| compound | symmetry | case | theory | DOS within ~0.4 eV of E_F [states/eV per atom] |
|---|---|---|---|---|
| TaWGeSi₃ | P4mm, No. 99 | zirconium-on-tungsten substitution, on 1 of 4 sublattice sites | PBEsol | 0.267 |